We ran PBE on the (001) surface of PdSi [P4/nmm] (10.1 Å film) and found that its average nearest-neighbor distance ⟨d<sub>NN</sub>⟩ is 2.455 angstrom, its distance between the top and bottom atomic planes of the slab is 8.174 angstrom and its minimum distance between any two atoms is 2.392 angstrom.
We ran PBE on a (11-20)-oriented rhombohedral Ga<sub>4</sub>PAs<sub>3</sub> surface [No. 160] (film thickness 4.0 Å) and found that its VBM depth below vacuum is 5.31 eV.
We ran PBE on a neutral Ga vacancy in GaF3 [R-3c] (32-atom cell) and found that its net spin magnetization integrated over the cell is 3 μB and its highest spin magnetic moment among all atomic sites is 0.439 μB.
We ran WC on monoclinic YScTaNbO<sub>8</sub> [No. 3] and found that its reciprocal of the direction-averaged inverse hole effective mass is 2.194 m0.